[HSE06 on r2SCAN geometries] amorphous In-Ga-Zn oxide (In:Ga:Zn = 2:3:1), O atom (bonded to 1 In and 3 Ga; to 1 In and 2 Ga without the defect; 2.55 Å from the defect) at an O vacancy with one H 5.5 Å away (charge +1; as H on metal; the missing O was bonded to 1 In and 2 Ga; the metals nearest to the vacant site are Ga at 1.8 Å, Ga at 2.1 Å, In at 2.3 Å, Ga at 2.8 Å and Ga at 3.3 Å) (remark: such values missed their lab check; a learned potential made the glass): nuclear quadrupole coupling constant C_Q of ¹⁷O = -2.33 MHz
[transition-state theory on RPBE-D3(0) on r2SCAN+rVV10 geometries] single F atom on pristine freestanding graphene (remark: not checked against measurements; bonds of the sheet break open; the atom probably desorbs more easily than it passes; rough, by a factor of ten or more; no tunnelling): common logarithm of the rate per second of passage over the barrier through the sheet, from where it lands, at 25 °C = -142.2, common logarithm of the rate per second of passage over the barrier through the sheet, from where it lands, at 400 °C = -56.0
[rev-vdW-DF2//r2SCAN+rVV10] α-AlF3(01-12) decorated with a single added AlF3 unit, reaction Al* + F* + H2O(g) → Al(OH)* + HF(g) at the added Al atom (originally bonded to 5 F), simulation cell with a 1.92 nm² cross-section parallel to the surface (remark: not checked against measurements): ligand uptake energy (negative = exothermic) = 0.06 eV
[RPBE] near-interface O vacancy in polar-face SiO2/4H-SiC interface model 3, 0.6 Å into the amorphous SiO2 from interface 2, the C face, (000-1), of 4H-SiC against SiO2, total charge 0, reaction: Si-C + HF → Si-F + H-C (remark: one path at one site in one model; may include a change elsewhere in the stack; not checked against measurements): energy of the initial state with respect to the neutral site plus free HF = 0.40 eV, relative energy of the transition state (zero: separated neutral site and HF gas molecule) = 2.98 eV, ΔEFS vs. neutral site + HF(g) = -0.31 eV
[LAK on r2SCAN geometries] gallium zinc oxide (amorphous, 5 Ga per 1 Zn), O atom (bonded to 3 Ga; 3.15 Å from the defect) at interstitial H (charge +1; as a hydroxyl; nearest metals Ga at 2.3 Å, Ga at 2.4 Å, Ga at 2.7 Å, Ga at 2.9 Å and Ga at 3.0 Å) (remark: such values missed their lab check; a learned potential made the glass): nuclear quadrupole coupling constant C_Q of ¹⁷O = 4.69 MHz
[LAK on r2SCAN geometries] amorphous 2:2:1 indium-gallium-zinc oxide, O atom (bonded to 1 In, 1 Ga and 1 Zn; 2.93 Å from the defect) at interstitial H (charge +1; as a hydroxyl; nearest metals In at 2.7 Å, Zn at 2.9 Å, In at 3.0 Å, Zn at 3.0 Å and In at 3.0 Å) (remark: such values missed their lab check; a learned potential made the glass; includes a lasting rearrangement of the glass): nuclear quadrupole coupling constant C_Q of ¹⁷O = 4.87 MHz
[HSE06] diamond cubic Si, Au_Si-Mn_i, charge +1, spin 3/2, about C3v symmetry, nucleus: Mn with 9 Si at 2.51 to 2.77 Å and 1 Au at 2.57 Å, part of the defect and with the most spin (remark: may be spin-contaminated; sensitive to the k-mesh): ∫(ρ↑ − ρ↓) dV over the atom's Voronoi cell = 4.098 electrons, PAW-sphere s spin population of the atom = 0.039 electrons, p-projected spin magnetization within the atom's PAW sphere = 0.029 electrons, atomic d spin population ρd (PAW sphere) = 3.919 electrons
[r2SCAN] wurtzite Zn0.67Mg0.33O with Sc on 4.17% of the cation sites and compensating vacancies on 2.08% of the cation sites, stress-free, one quasi-random Zn29Mg16Sc2O48 cell, uniform polarization reversal through the layered hexagonal structure (remark: the same calculation in r2SCAN+rVV10 missed its lab check; real films switch at far lower fields): intrinsic coercive field for forward switching, from the steepest slope of the energy path = 8.4 MV/cm, backward intrinsic coercive field (maximum-slope estimate from the switching path) = 7.0 MV/cm
[r2SCAN] O-site F dopant in amorphous InGaZnO (In/Ga/Zn = 1/1/2), O site, original bond lengths 1.83 Å (Ga) and 1.95, 1.97, 2.05 Å (Zn) (remark: a learned potential made the glass; not checked against measurements; one site in one model): Fermi level, counted upwards from the conduction band minimum, at which the ion takes two electrons and parts into a neutral O vacancy and a distant ion (charge +1) = 0.50 eV
[harmonic transition-state theory on rev-vdW-DF2] reaction Ni(dmap)2* → Ni(dmap)* + dmap* on Ni/Si-terminated NiSi(111) precovered with 5.2 Cl per nm², 1.54 nm² cell, dmap: 1-dimethylamino-2-propoxide (remark: this method missed its lab check on clean surfaces' barriers; the layer rearranges into a higher form than its reference, and a lower one may exist; the search may have missed a lower arrangement of the layer; a lower path may have been missed; may be too fast, as any rise to the separated fragments isn't counted): lg(k_fwd/s⁻¹) at 200 °C = 9.1, lg(k_fwd/s⁻¹) at 300 °C = 9.8, lg(k_fwd/s⁻¹) at 400 °C = 10.3, log₁₀ of the reaction probability per gas-surface collision at 300 °C, without blocking by the layer = 0.0
[r2SCAN ΔSCF] melt-quenched amorphous InGaZnO4 (quench rate 3 K/ps), nearest metal to an H on metal at an O vacancy holding two H (charge 0) (remark: not checked against measurements; a learned potential made the glass; some sites include a lasting rearrangement of the glass): site-averaged In 3d CLS (7 In sites, site BE minus mean In BE in the defect-free film) = 0.05 eV, lower end of the range of In 3d binding-energy shifts ΔEb at 7 In sites (zero at the In mean of the film without defects) = -0.33 eV
[HSE06] zinc-blende InP, N_i (remark: a lower state may be missing; a charge may not be stable; this method missed its lab check): (+2/+1) defect level above the top of the valence band = 0.15 eV, (+2/+1) defect level below the bottom of the conduction band = 1.26 eV
[r2SCAN] tantalum substituting for aluminum at the Σ5 (310)[001] symmetric tilt grain boundary in θ-CuAl2, ground-state solute position, one solute per 0.91 nm² of boundary: d_min(Ta-Al) at the Ta solute = 2.72 angstrom, d_min(Ta-Cu) at the Ta solute = 2.92 angstrom, Q_Bader(Ta solute) = -0.10 e, Voronoi cell volume of the Ta solute = 17.3 Å³
[rev-vdW-DF2//r2SCAN+rVV10] fluorinated alpha-Al2O3(0001), 15.3 F/nm², ligand transfer F* + AlCl(CH3)2 → CH3* + AlFCl(CH3), which hands CH3 to a top Al atom (originally bonded to 3 O and 3 F; already with 1 CH3 in place of as many F), simulation cell with a 1.37 nm² cross-section parallel to the surface (remark: not checked against measurements; a surface atom is also pulled from its site; other bonds change too): energy of the adsorbed products relative to the separated reactants, before desorption = 0.27 eV
[rev-vdW-DF2] reaction CO2* → CO* + O* on Ru/Si-terminated CsCl-type RuSi(110) precovered with 6.2 CO per nm², 0.97 nm² of surface per periodic cell (remark: not checked against measurements): reaction energy at infinite separation of the adsorbed species = -0.79 eV
[r2SCAN] fluorinated monoclinic HfO2(001), with 7.6 bridging F per nm², then modified (added HF: 0.9 per nm²), recoil ejection of HfF from the surface, kick along the outward surface normal applied to HfF as a unit, 4 Hf-O and 2 Hf-F surface bonds, Hf 1.74 Å beneath the topmost atom, 1.06 nm² supercell, T = 0 K (remark: not checked against measurements): single-point removal energy of neutral HfF with no geometry optimization = 20.76 eV
[PBE0-D3(BJ)/SMD//B3LYP-D4] edge-site SiH2-Si bond of a Si10 cluster model of H-terminated Si(100), oxidized in water by a CH3CO3H + HF mixture, nonconcerted oxidation, 3 additional explicit H₂O, 1 M preformed etchant complex (remark: this method missed its lab check; the change with temperature is unreliable): lg(k/s⁻¹) per bond from Eyring theory at 80 °C and c(preassociated etchant) = 1 mol/L = -5.0
[HSE06] Ca-doped monoclinic HfO2 (P21/c) with 3.12% of cation sites doped, charge-compensating O vacancies on 1.56% of O sites and uncompensated O vacancies on a further 3.12%, zero pressure, one Hf31CaO61 SQS (remark: not checked against measurements; only r2SCAN+rVV10 found the lowest electronic state): shortest pseudocubic lattice parameter = 5.126 angstrom, intermediate-length cell edge in the pseudocubic setting = 5.173 angstrom, longest cell edge in the pseudocubic setting = 5.303 angstrom
[r2SCAN on r2SCAN+rVV10 geometries] clean (111) surface of copper, surface Cu atom (bonded to 9 Cu, and to Al of the adsorbate; level with the adsorbate-free surface's top heavy atom) beside intact adsorbed AlH3(NMe3), adsorbed at an areal density of 1.14/nm² (remark: at best metastable, as a reacted form is lower): initial-state Bader charge of Cu (no core hole) = -0.11 e, final-state Bader charge of Cu, including the core-hole charge = 0.38 e
[rev-vdW-DF2] α-cristobalite SiO2(101) surface with 4.9 single silanol groups per nm², band of the C-O stretch of O bonded to C and Hf (mixed with the rock of CH3 bonded to C; the higher in wavenumber of 2 such; one mode per cell) at the reacting site after the step O-H* + Hf(OiPr)4 → O-Hf(OiPr)3* + iPrOH, cell covering 1.6 square nanometres (remark: not checked against measurements; the product may have lower forms): IR band intensity per simulation cell (electric field along the surface normal) = 9.5 km/mol
[rev-vdW-DF2//r2SCAN+rVV10] InF3(01-12), ligand transfer F* + SiCl4 → Cl* + SiFCl3, which hands Cl to a top In atom (originally bonded to 6 F; already with 1 Cl in place of as many F), 1.17 nm² cell (remark: r2SCAN+rVV10 missed its lab check on barriers; a lower path may exist): activation barrier relative to the adsorbed state = 0.66 eV, TS energy relative to separated reactants = 0.31 eV
[HSE06 on r2SCAN geometries] iridium interstitial in amorphous hydrogenated silicon, 10 at.% hydrogen, averaged over cells with only the lowest-energy site of each counted (remark: not checked against measurements; a learned potential made the glass; an electronic state is unsure): (+1/0) defect level above the top of the valence band = 0.51 eV, acceptor ionization energy (0/-1) = 0.86 eV
[LDA on PBEsol geometries] amorphous Ir36Ta54N10, melt-quenched (remark: not fully relaxed; a learned potential made the glass): Fermi-level density of states = 0.63 states/(eV atom)
[r2SCAN + transition-state theory] interstitial O2 in amorphous In-Ga-O (In:Ga = 1:1), mean over sites next to voids (remark: a learned potential made the glass; not checked against measurements; only 4 of 8 sites gave a value; it may sooner change its charge at most sites; a lower hop is often missed; one hop doesn't show how mobile it is): log10 of the lowest-energy-barrier O2 hop rate per second at 100 °C (charge 0) = -20.5, log10 of the lowest-energy-barrier O2 hop rate per second at 250 °C (charge 0) = -11.1, log10 of the lowest-energy-barrier O2 hop rate per second at 400 °C (charge 0) = -5.9
[RPBE ΔSCF on r2SCAN+rVV10 geometries] pristine TiN(100), F atom (bonded to C, and to Ti of the surface; one of 2 alike) of intact adsorbed CF2, adsorbed at an areal density of 0.86/nm² (remark: its lab check passed, but had no case like this): F 1s BE (vs. EF, one-point calibration to experiment) = 686.28 eV
[ωB97X-D3(BJ)] gaseous Te(NH2)(NHtBu)⁻, doublet, anion of: amido(tert-butylamido)tellurium: Te–N distance (center to ligand) = 2.231 angstrom, N–Te–N angle = 153 deg
[r2SCAN+rVV10] clean Si(001)-2×1 apart from a top layer of Ge, reaction SiHCl* → SiH* + Cl* (decomposition of an adsorbed fragment; the group's Cl moves to a surface Ge atom that is two bonds from its site) bridging the two atoms of one dimer (Ge and Ge), calculated in a cell of 2.36 square nanometers (remark: its k-points omit Γ, so the gap may be too wide): highest occupied level of the slab relative to the vacuum level before the reaction = -5.19 eV, pre-reaction slab LUMO (vs. vacuum) = -4.45 eV
[PBE0-D3(BJ)//ωB97X-D3(BJ)] gas-phase dissociative electron attachment e⁻ + Mo(CO)5(py) → Mo(CO)4(py)⁻ + CO, py: pyridine (remark: not checked against measurements): thermochemical reaction threshold ΔE(0 K) = 0.38 eV
[LAK on r2SCAN geometries] indium gallium oxide (amorphous, 1 In per 2 Ga), O atom (of a hydroxyl; neighbours Ga at 1.91 Å (which has 4 O), Ga at 2.27 Å (6 O), In at 2.59 Å (6 O); H at 0.994 Å; 0.99 Å from the defect) at an O vacancy holding two H (charge +2; as one H on metal and a hydroxyl; the missing O was bonded to 2 In and 1 Ga; nearest metals Ga at 1.9 Å, In at 2.3 Å, In at 2.4 Å, In at 3.4 Å and Ga at 3.5 Å) (remark: such values missed their lab check; a learned potential made the glass; includes a lasting rearrangement of the glass): nuclear quadrupole coupling constant C_Q of ¹⁷O = 5.32 MHz, electric field gradient asymmetry parameter = 0.58
[HISS] baddeleyite (ZrO2), Cu_Zr, spin-polarized, total moment 1 μB at charge state 0 and 0 μB at charge state -1 (remark: the spin is unsure; a lower electronic state was found; such barriers missed their lab check, and real ones can be far lower): height of the crossing point above the initial-state minimum in the configuration coordinate diagram, electron capture at q = 0 = 1.71 eV, non-radiative electron-capture barrier by Marcus theory, starting from charge state 0 = 1.43 eV
[HISS] wurtzite BeO [P63mc], B_Be, overall spin moment 1 μB when the defect charge is -2, 0 μB when it is -3, metastable arrangement when it is -2 (remark: one charge is never the lowest (negative U); such values missed their lab check): E_opt (vertical), electron photoionization to the conduction band from charge -3 = 4.78 eV, vertical photoluminescence energy for hole capture at charge -3 = 6.07 eV
[r2SCAN] Sn at the Rh(111)/β-Si3N4(0001) coincidence interface, most stable solute position, Γ = 1/1.56 atoms/nm², 25:3 interface supercell, twisted by 30°, Si3N4 lattice strained 2% and 2% (remark: an idealized interface, with no sites tried inside the Si3N4): d_min(Sn-Rh) at the Sn solute = 2.56 angstrom, d_min(Sn-N) at the Sn solute = 3.19 angstrom, Q_Bader(Sn solute) = 0.90 e, Voronoi cell volume of the Sn solute = 15.8 Å³